Calculated properties

[PBEsol on rescaled r2SCAN geometries] RuAl [Pm-3m], Ti-O pair (Ti on Al's site and interstitial O), CsCl type structure, 108-site supercell (remark: not checked against measurements; only an order of magnitude, with no vibrational entropy): log10 of the equilibrium pairing constant (the pairs' concentration over the product of the lone atoms', all per host atom, in dilute solution at 100 °C) = 5.0, log10 of the equilibrium pairing constant (the pairs' concentration over the product of the lone atoms', all per host atom, in dilute solution at 400 °C) = 3.0
[r2SCAN] hexagonal Ru [P6_3/mmc, hexagonal], complex of an interstitial C atom and a substitutional S_Ru defect, supercell with 96 lattice sites (remark: not checked against measurements; the interaction reaches far, so further shells and periodic images may matter; only an order of magnitude, with no vibrational entropy): log10 of the equilibrium pairing constant (the pairs' concentration over the product of the lone atoms', all per host atom, in dilute solution at 100 °C) = 8.3, log10 of the equilibrium pairing constant (the pairs' concentration over the product of the lone atoms', all per host atom, in dilute solution at 400 °C) = 4.8
[PBEsol on rescaled r2SCAN geometries] Rh [Fm3̄m, #225], substitutional-interstitial Cl-O pair (Cl on the Rh site), 108 atoms in the defect-free supercell (remark: not checked against measurements; the interaction reaches far, so further shells and periodic images may matter; only an order of magnitude, with no vibrational entropy): log10 of the equilibrium pairing constant (the pairs' concentration over the product of the lone atoms', all per host atom, in dilute solution at 100 °C) = 14.2, log10 of the equilibrium pairing constant (the pairs' concentration over the product of the lone atoms', all per host atom, in dilute solution at 400 °C) = 7.5
[r2SCAN] cubic Cu [Fm-3m, cubic], Co-Cl complex formed by replacing two Cu atoms with one Co and one Cl, supercell with 108 lattice sites (remark: not checked against measurements; a lower filling of the d orbitals may be missing; only an order of magnitude, with no vibrational entropy): log10 of the equilibrium pairing constant (the pairs' concentration over the product of the lone atoms', all per host atom, in dilute solution at 100 °C) = 1.8, log10 of the equilibrium pairing constant (the pairs' concentration over the product of the lone atoms', all per host atom, in dilute solution at 400 °C) = 1.7
[r2SCAN] cubic Mo [Im-3m, cubic], interstitial-interstitial B–O complex, supercell with 108 lattice sites (remark: not checked against measurements; the interaction reaches far, so further shells and periodic images may matter; only an order of magnitude, with no vibrational entropy): log10 of the equilibrium pairing constant (the pairs' concentration over the product of the lone atoms', all per host atom, in dilute solution at 100 °C) = 7.4, log10 of the equilibrium pairing constant (the pairs' concentration over the product of the lone atoms', all per host atom, in dilute solution at 400 °C) = 4.4
[RPBE on rescaled r2SCAN geometries] orthorhombic NiSi [Pnma, orthorhombic], Pt on one Ni site paired with N displaced from the center of a second, vacant Ni site, structure type: MnP, supercell size: 96 sites (remark: not checked against measurements; may include binding to the vacancy beside N; only an order of magnitude, with no vibrational entropy): log10 of the equilibrium pairing constant (the pairs' concentration over the product of the lone atoms', all per host atom, in dilute solution at 100 °C) = 4.5, log10 of the equilibrium pairing constant (the pairs' concentration over the product of the lone atoms', all per host atom, in dilute solution at 400 °C) = 2.7